Computed values

Formula & Space group & Theory & Result \\
\hline
ZnBr2 & R-3m & r2SCAN+D4 & electron density-of-states effective mass 1.11 mₑ; minimum energy separation to the next conduction band for states near the CBM 2.84 eV; effective electron mass mn* in the direction of lowest mass 0.46 mₑ; electron effective mass in the heaviest direction 0.69 mₑ; energy of the next band above the CBM at the same k-point, relative to the CBM 2.93 eV; hole density-of-states effective mass 7.20 mₑ \\
GaTeCl & Pnnm & r2SCAN+rVV10 & electron density-of-states effective mass 1.43 mₑ; effective electron mass mn* in the direction of lowest mass 0.20 mₑ; electron effective mass in the heaviest direction 3.72 mₑ; energy of the next band above the CBM at the same k-point, relative to the CBM 0.15 eV; hole density-of-states effective mass 0.72 mₑ; minimum eigenvalue of the hole effective-mass tensor 0.20 mₑ \\
NaTaS3 & Pnma & r2SCAN & electron density-of-states effective mass 0.72 mₑ; effective electron mass mn* in the direction of lowest mass 0.15 mₑ; electron effective mass in the heaviest direction 0.24 mₑ; energy of the next band above the CBM at the same k-point, relative to the CBM 0.04 eV; hole density-of-states effective mass 0.48 mₑ; minimum eigenvalue of the hole effective-mass tensor 0.42 mₑ \\
tetragonal Al2SnS4 & I422 & r2SCAN & electron density-of-states effective mass 0.48 mₑ; effective electron mass mn* in the direction of lowest mass 0.27 mₑ; electron effective mass in the heaviest direction 0.33 mₑ; energy of the next band above the CBM at the same k-point, relative to the CBM 1.00 eV; hole density-of-states effective mass 0.86 mₑ; minimum eigenvalue of the hole effective-mass tensor 0.71 mₑ \\
monoclinic Cd5Te4I2 & Cm & r2SCAN & electron density-of-states effective mass 0.17 mₑ; effective electron mass mn* in the direction of lowest mass 0.16 mₑ; electron effective mass in the heaviest direction 0.20 mₑ; energy of the next band above the CBM at the same k-point, relative to the CBM 0.85 eV; hole density-of-states effective mass 2.44 mₑ; minimum eigenvalue of the hole effective-mass tensor 0.55 mₑ \\
trigonal Pb2SeBr2 & P-3m1 & r2SCAN+rVV10 & electron density-of-states effective mass 0.43 mₑ; effective electron mass mn* in the direction of lowest mass 0.23 mₑ; electron effective mass in the heaviest direction 1.87 mₑ; energy of the next band above the CBM at the same k-point, relative to the CBM 1.49 eV; hole density-of-states effective mass 0.60 mₑ; minimum eigenvalue of the hole effective-mass tensor 0.53 mₑ \\
triclinic Cd2B2O5 & P-1 & r2SCAN & electron density-of-states effective mass 0.44 mₑ; effective electron mass mn* in the direction of lowest mass 0.42 mₑ; electron effective mass in the heaviest direction 0.48 mₑ; energy of the next band above the CBM at the same k-point, relative to the CBM 2.24 eV; hole density-of-states effective mass 10.33 mₑ; minimum eigenvalue of the hole effective-mass tensor 2.69 mₑ \\
YThS4Br & Pmm2 & r2SCAN & electron density-of-states effective mass 2.32 mₑ; effective electron mass mn* in the direction of lowest mass 0.25 mₑ; electron effective mass in the heaviest direction 16.42 mₑ; energy of the next band above the CBM at the same k-point, relative to the CBM 0.32 eV; hole density-of-states effective mass 4.17 mₑ; minimum eigenvalue of the hole effective-mass tensor 0.84 mₑ \\